Calculated properties

r2SCAN-D4//ωB97X-D3(BJ) gives the gas-phase ion-pair formation e⁻ + CF3CF2CH3 → CH3CFCF3⁺ + F⁻ + e⁻ (parent molecule: 1,1,1,2,2-pentafluoropropane) (remark: not checked against measurements) a thermochemical threshold Eth(0 K) of 10.18 eV.